Simulation summary

Crystal	Symmetry	Case	Functional	Remark	Result
vacuum-separated ZrO$_2$ (100) slab containing 6 cation planes and constructed from the non-centrosymmetric orthorhombic structure (space group Pca2_1)	-	polar c axis, bare surfaces	HSE06 on r2SCAN+rVV10 geometries	not checked against measurements; the k-mesh can miss a band edge	electron affinity from the bulk CBM, averaged over both surfaces 3.03 eV
wurtzite AlN	P63mc	Y migration by the vacancy mechanism, path: the lowest for long-range travel within one plane, on Al's site, paired with a vacancy of Al, charge -3	HSE06	not checked against measurements	migration barrier 2.90 eV
amorphous indium gallium oxide with an atomic In:Ga ratio of 1:2	-	In atom (neighbours O at 2.05, 2.05, 2.22, 2.27 and 2.27 Å; nearest metal Ga at 3.02 Å), sample 2, generated by quenching, no defect introduced	HSE06 ΔSCF on r2SCAN geometries	not checked against measurements; a learned potential made the glass	In 3d BE shift vs. mean In BE of the defect-free film 0.13 eV
amorphous In-Ga-Zn oxide (In:Ga:Zn = 2:1:2)	-	Zn atom (bonded to 5 O; 2.58 Å from the defect) at interstitial H (charge +1; as a hydroxyl; nearest metals Zn at 2.5 Å, Zn at 2.6 Å, In at 2.8 Å, Zn at 2.9 Å and Zn at 3.0 Å)	LAK on r2SCAN geometries	such values missed their lab check; a learned potential made the glass	⁶⁷Zn C_Q 12.8 MHz
In-Ga-Zn oxide (amorphous, 2:1:3 metal atomic ratio)	-	In atom (with a share of the trapped electrons; neighbours O at 2.09, 2.16, 2.29 and 2.58 Å; nearest metal In at 2.76 Å; 2.74 Å from the defect) at an O vacancy holding one H (charge -1; as H on metal; the missing O was bonded to 1 In and 2 Zn; nearest metals Zn at 1.9 Å, Zn at 2.2 Å, In at 2.4 Å, In at 2.8 Å and Zn at 3.1 Å)	LAK on r2SCAN geometries	such values missed their lab check, which had only other elements; a learned potential made the glass; it may ionize in a larger cell; metals trap two of the electrons, and in HSE06 such forms are almost never as stable as charge +1	indium-115 quadrupolar coupling C_Q 335 MHz; η$_Q$ 0.83
hydroxylated low-cristobalite SiO$_2$(101) with 4.9 non-geminal silanols per nm²	-	etch step (*CH2)2(*O)SiF + H(g) → (*CH2)(*O)SiF• + *CH3 (H• breaking the Si-C back bond, from the C side; CH2 in place of two of the site's O neighbours), in-plane supercell area: 1.63 nm2	RPBE//r2SCAN+rVV10	r2SCAN+rVV10 missed its lab check on barriers; semilocal DFT tends to lower or remove radicals' barriers; the product probably lies well above its usual form	barrier height for the reverse reaction 1.21 eV
amorphous indium zinc oxide with an atomic In:Zn ratio of 1:1	-	In atom (neighbours O at 2.11, 2.16, 2.18, 2.30, 2.45 and 2.47 Å; nearest metal Zn at 2.95 Å), sample 3, generated by quenching, no defect introduced	r2SCAN	not checked against measurements; a learned potential made the glass	initial-state contribution to the In 1s binding energy shift from the average over In atoms in the defect-free film 0.68 eV
interstitial O in amorphous In-Zn oxide (In:Zn = 5:1)	-	at a site where it rests at charge 0 as a peroxide ion, with O bonded to Zn at 1.98 Å, Zn at 2.05 Å, In at 2.22 Å, and O bonded to Zn at 2.01 Å, In at 2.42 Å, In at 2.44 Å	HISS	a learned potential made the glass; not checked against measurements, and a related check on crystals missed; a single hole may be bound too weakly; one site in one model	acceptor level (-/0) below E$_c$ 0.21 eV; acceptor level (-/0) above E$_v$ 2.59 eV